Calculated properties

With HSE06, we obtain for tetragonal Rb2BaI4 [I-42d] a theoretical bandgap energy of 4.75 eV.

With r²SCAN+rVV10, we obtain for Ag3Ga2P3 [Cmc21] a theoretical bandgap energy of 0.74 eV.

With r²SCAN+rVV10, we obtain for monoclinic BiPtO4 [P2/m] a formation enthalpy of -0.92 eV/atom.

Calculations on the (001) surface of AgCu2SbS4 [I-42m] with r²SCAN yield a γ_surf of 0.34 J/m2.

With HSE06, we obtain for monoclinic TeO2 [P2_1/m] a theoretical bandgap energy of 3.60 eV. When TeO2 (P41212) is measured, the optical gap is 3.5 eV.

Calculations on orthorhombic PdTa2O7 [C222_1] with r²SCAN+rVV10 yield a theoretical direct band gap of 0.87 eV.

With an independent-particle absorption spectrum (r²SCAN+rVV10, shifted to HSE06's gap), we obtain for orthorhombic TlBaF5 [P2_12_12_1] (gap: HSE06, wavelength: 589, thickness: 500) a theoretical offset of the absorption edge above E_g of 0.10 eV, a n(589 nm) of 1.69 and an optical birefringence at 589 nm of 0.056.

With r²SCAN, we obtain for VPt2Al3 [P4/mmm] a total magnetic moment per atom of 0.00 μB/atom.

Calculations on monoclinic Ca2La2O5 [C2/m] with r²SCAN yield a formation enthalpy of -3.38 eV/atom.

Calculations on monoclinic Ga3ZrO6 [Pc] with r²SCAN yield a volume of 11.1 Å^3/atom.

Calculations on monoclinic Bi2FePdO6 [Pc] with r²SCAN+U+rVV10 yield a mass per unit volume of 8.88 g/cm^3, a decomposition energy (negative if stable) of 75 meV atom⁻¹ and a density of states at the Fermi level of 0.14 per eV per atom.

With r²SCAN, we obtain for Na4NbO5 [C2/c] (remark: the magnetic order is undecided) a max. atomic moment of 0.73 μ_B, a saturation magnetization of 0.09 T and an energy of the lowest non-ferromagnetic order relative to the ferromagnetic state of 0.0 meV per magnetic atom.